Calculated properties

According to binary-encounter-Bethe (BEB) theory on G0W0 levels//ωB97X-D3(BJ), gaseous SiHFBrI (name: bromofluoroiodosilane) (remark: this method missed its lab check) has a peak total electron-impact ionisation cross-section of 13.2 Å². According to binary-encounter-Bethe (BEB) theory on G0W0 levels//ωB97X-D3(BJ), gaseous RhO(OH) (name: hydroxooxorhodium) (remark: not checked against measurements) has a peak total electron-impact ionisation cross-section of 9.47 Å² and an electron energy at the peak of the ionisation cross section of 88 eV. According to binary-encounter-Bethe (BEB) theory on G0W0 levels//ωB97X-D3(BJ), gaseous Mo(NMe2)3 (name: tris(dimethylamido)molybdenum) (remark: not checked against measurements) has a peak total electron-impact ionisation cross-section of 33.8 Å² and an electron energy at the peak of the ionisation cross section of 71 eV. According to binary-encounter-Bethe (BEB) theory on G0W0 levels//ωB97X-D3(BJ), gaseous SO2F2 (name: sulfuryl fluoride) (remark: this method missed its lab check) has a peak total electron-impact ionisation cross-section of 7.22 Å². At the binary-encounter-Bethe (BEB) theory on Hartree-Fock orbitals with an ωB97M-V threshold level, gaseous NbF5(NHMe2) (name: (dimethylamine)pentafluoroniobium) (remark: not checked against measurements) shows a peak total electron-impact ionisation cross-section of 14.6 Å² and an electron energy at the peak of the ionisation cross section of 106 eV. At the binary-encounter-Bethe (BEB) theory on G0W0 levels//ωB97X-D3(BJ) level, gaseous Nb(NMe2)5 (name: pentakis(dimethylamido)niobium) (remark: not checked against measurements) shows a peak total electron-impact ionisation cross-section of 51.7 Å² and an electron energy at the peak of the ionisation cross section of 72 eV. According to binary-encounter-Bethe (BEB) theory on G0W0 levels//ωB97X-D3(BJ), gaseous GeClBr (name: bromochlorogermylene) (remark: this method missed its lab check) has a peak total electron-impact ionisation cross-section of 11.5 Å². According to binary-encounter-Bethe (BEB) theory on G0W0 levels//ωB97X-D3(BJ), gaseous SnEtCl (name: chloro(ethyl)tin) (remark: this method missed its lab check) has a peak total electron-impact ionisation cross-section of 14.4 Å². According to binary-encounter-Bethe (BEB) theory on G0W0 levels//ωB97X-D3(BJ), gaseous Ag(PH3) (name: (phosphine)silver) (remark: not checked against measurements) has a peak total electron-impact ionisation cross-section of 11.7 Å² and an electron energy at the peak of the ionisation cross section of 66 eV. At the binary-encounter-Bethe (BEB) theory on G0W0 levels//ωB97X-D3(BJ) level, gaseous ScH3 (name: scandium trihydride) (remark: not checked against measurements) shows a peak total electron-impact ionisation cross-section of 5.87 Å² and an electron energy at the peak of the ionisation cross section of 58 eV. According to binary-encounter-Bethe (BEB) theory on Hartree-Fock orbitals with an ωB97M-V threshold, gaseous GeOBr (name: bromooxogermanium) (remark: this method missed its lab check; its ionization threshold is unsure) has a peak total electron-impact ionisation cross-section of 8.03 Å². According to binary-encounter-Bethe (BEB) theory on G0W0 levels//ωB97X-D3(BJ), gaseous ZnMe(NSi2H6) (name: (disilylamido)(methyl)zinc) (remark: this method missed its lab check) has a peak total electron-impact ionisation cross-section of 16.3 Å². According to binary-encounter-Bethe (BEB) theory on Hartree-Fock orbitals with an ωB97M-V threshold, gaseous Ga(PH3) (name: (phosphine)gallium) (remark: this method missed its lab check) has a peak total electron-impact ionisation cross-section of 9.52 Å². According to binary-encounter-Bethe (BEB) theory on G0W0 levels//ωB97X-D3(BJ), gaseous HfCl2I (name: dichloroiodohafnium) (remark: not checked against measurements) has a peak total electron-impact ionisation cross-section of 16.6 Å² and an electron energy at the peak of the ionisation cross section of 62 eV. At the binary-encounter-Bethe (BEB) theory on G0W0 levels//ωB97X-D3(BJ) level, gaseous CF3CHFCF3 (name: 1,1,1,2,3,3,3-heptafluoropropane) (remark: this method missed its lab check) shows a peak total electron-impact ionisation cross-section of 12.6 Å². According to binary-encounter-Bethe (BEB) theory on Hartree-Fock orbitals with an ωB97M-V threshold, gaseous AsO2F (name: fluorodioxoarsenic) (remark: this method missed its lab check) has a peak total electron-impact ionisation cross-section of 6.02 Å². At the binary-encounter-Bethe (BEB) theory on G0W0 levels//ωB97X-D3(BJ) level, gaseous GeMe2(NH2) (name: amidodimethylgermanium) (remark: this method missed its lab check) shows a peak total electron-impact ionisation cross-section of 13.4 Å². At the binary-encounter-Bethe (BEB) theory on G0W0 levels//ωB97X-D3(BJ) level, gaseous SnMe2Br (name: bromodimethyltin) (remark: this method missed its lab check) shows a peak total electron-impact ionisation cross-section of 15.5 Å². At the binary-encounter-Bethe (BEB) theory on G0W0 levels//ωB97X-D3(BJ) level, gaseous 4-CF3C6H4NH2 (name: 4-(trifluoromethyl)aniline) (remark: this method missed its lab check) shows a peak total electron-impact ionisation cross-section of 20.4 Å². At the binary-encounter-Bethe (BEB) theory on Hartree-Fock orbitals with an ωB97M-V threshold level, gaseous Te(tBu)2 (name: bis(tert-butyl)tellurium) (remark: this method missed its lab check) shows a peak total electron-impact ionisation cross-section of 26.7 Å². According to binary-encounter-Bethe (BEB) theory on G0W0 levels//ωB97X-D3(BJ), gaseous ScFCl2 (name: dichlorofluoroscandium) (remark: not checked against measurements) has a peak total electron-impact ionisation cross-section of 11.2 Å² and an electron energy at the peak of the ionisation cross section of 76 eV. At the binary-encounter-Bethe (BEB) theory on Hartree-Fock orbitals with an ωB97M-V threshold level, gaseous SeH(NiPr2) (name: (diisopropylamido)hydridoselenium) (remark: this method missed its lab check) shows a peak total electron-impact ionisation cross-section of 22.5 Å². According to binary-encounter-Bethe (BEB) theory on G0W0 levels//ωB97X-D3(BJ), gaseous SnH2Me2 (name: dihydridodimethyltin) (remark: this method missed its lab check) has a peak total electron-impact ionisation cross-section of 11.5 Å². According to binary-encounter-Bethe (BEB) theory on G0W0 levels//ωB97X-D3(BJ), gaseous PdOF (name: fluorooxopalladium) (remark: not checked against measurements) has a peak total electron-impact ionisation cross-section of 8.10 Å² and an electron energy at the peak of the ionisation cross section of 99 eV. According to binary-encounter-Bethe (BEB) theory on G0W0 levels//ωB97X-D3(BJ), gaseous MoMeF5 (name: pentafluoro(methyl)molybdenum) (remark: not checked against measurements) has a peak total electron-impact ionisation cross-section of 12.9 Å² and an electron energy at the peak of the ionisation cross section of 108 eV. According to binary-encounter-Bethe (BEB) theory on Hartree-Fock orbitals with an ωB97M-V threshold, gaseous SnBr3 (name: tin tribromide) (remark: this method missed its lab check) has a peak total electron-impact ionisation cross-section of 15.2 Å². At the binary-encounter-Bethe (BEB) theory on G0W0 levels//ωB97X-D3(BJ) level, gaseous TaI (name: tantalum monoiodide) (remark: not checked against measurements; a ground state's spin is unsure) shows a peak total electron-impact ionisation cross-section of 13.3 Å² and an electron energy at the peak of the ionisation cross section of 50 eV. According to binary-encounter-Bethe (BEB) theory on G0W0 levels//ωB97X-D3(BJ), gaseous ZnMe2(OMe2) (name: (dimethyl ether)dimethylzinc) (remark: this method missed its lab check) has a peak total electron-impact ionisation cross-section of 17.7 Å². According to binary-encounter-Bethe (BEB) theory on G0W0 levels//ωB97X-D3(BJ), gaseous Sn(NMe2)3 (name: tris(dimethylamido)tin) (remark: this method missed its lab check) has a peak total electron-impact ionisation cross-section of 31.3 Å². According to binary-encounter-Bethe (BEB) theory on Hartree-Fock orbitals with an ωB97M-V threshold, gaseous AlH3(OH2) (name: aquatrihydridoaluminium) (remark: this method missed its lab check) has a peak total electron-impact ionisation cross-section of 6.81 Å². At the binary-encounter-Bethe (BEB) theory on G0W0 levels//ωB97X-D3(BJ) level, gaseous GeH2(thf) (name: dihydrido(tetrahydrofuran)germanium) (remark: this method missed its lab check) shows a peak total electron-impact ionisation cross-section of 17.5 Å². According to binary-encounter-Bethe (BEB) theory on Hartree-Fock orbitals with an ωB97M-V threshold, gaseous In(EtCp)Me (name: (ethylcyclopentadienyl)(methyl)indium) (remark: this method missed its lab check) has a peak total electron-impact ionisation cross-section of 23.7 Å².